Computed values

compound	space group	theory	result
LiTlSnSe2	C2/m, No. 12	r2SCAN+rVV10	dNN(Li–Se) 2.51 Å; dNN(Sn–Se) 2.69 Å; dNN(Tl–Se) 3.12 Å
NdRh3Si2	Imma	r²SCAN	dNN(Rh–Si) 2.41 Å; dNN(Nd–Rh) 3.11 Å
AuHfN	Pmmn, No. 59	r²SCAN	dNN(Hf–N) 2.11 Å; minimum Au–Au interatomic distance 2.74 Å
Sc4Ni2PtCu	R-3m, No. 166	r²SCAN	dNN(Sc–Cu) 2.75 Å; dNN(Sc–Ni) 2.76 Å; dNN(Sc–Pt) 2.78 Å
K2CrRh2S6	C2/m	r²SCAN	dNN(Rh–S) 2.38 Å; dNN(Cr–S) 2.42 Å; dNN(K–S) 3.14 Å
Cs2CeW3O12	R-3m, No. 166	r²SCAN	dNN(W–O) 1.88 Å; dNN(Ce–O) 2.24 Å; dNN(Cs–O) 3.29 Å
FeCrF5	P-1, No. 2	r2SCAN+U	dNN(Cr–F) 1.87 Å; dNN(Fe–F) 1.93 Å
Rb2MgO2	Ibam	r²SCAN	dNN(Mg–O) 2.00 Å; dNN(Rb–O) 2.79 Å
LaCoTcO6	P312, No. 149	r2SCAN+U	dNN(Co–O) 1.89 Å; dNN(Tc–O) 1.91 Å; dNN(La–O) 2.45 Å
Y3Pt	Pnma	r²SCAN	dNN(Y–Pt) 2.79 Å
Na2Ag2UTe4	C2/m, No. 12	r2SCAN+rVV10	dNN(Ag–Te) 2.79 Å; dNN(U–Te) 3.07 Å; dNN(Na–Te) 3.19 Å
SrHgTc2O8	P-3m1	r2SCAN+rVV10	dNN(Tc–O) 1.69 Å; dNN(Sr–O) 2.48 Å; dNN(Hg–O) 3.10 Å